## Ru2Si (space group Pnma, no. 62)
r2SCAN meta-GGA results
mean atomic volume: 13.0 A^3/atom

## U5IrBi3 (space group P6_3/mcm, no. 193)
DFT (PBE) results
calculated bandgap: 0.00 eV

## Cs2MgF4 (space group I4/mmm, no. 139)
HSE06 hybrid DFT results
calculated bandgap: 8.62 eV

## Tl2MnF6 (space group F-43m, no. 216)
PBE+U results
mean atomic volume: 18.2 A^3/atom

## Li4NCl (space group R-3m)
r2SCAN meta-GGA results
total magnetic moment per atom: 0.00 μB per atom

## filled skutterudite NaFe4Sb12
DFT (PBE) results
max. atomic moment: 0.83 μ_B
saturation magnetic polarisation J_s: 0.09 T
magnitude of the spin polarisation P at the Fermi energy: 99 %
E(lowest non-FM order) − E(FM): 18 meV per magnetic atom
observed: ordered moment = 0.6 μB (filled skutterudite, powder, for Fe, 2 K, neutron diffraction)

## LaMg5P4 (space group P-3m1)
r2SCAN meta-GGA results
mean atomic volume: 20.9 A^3/atom

## LaScS3 (space group Pnma, no. 62)
r²SCANh results
calculated direct gap E_g^dir: 1.05 eV
D_calc: 4.30 g/cm³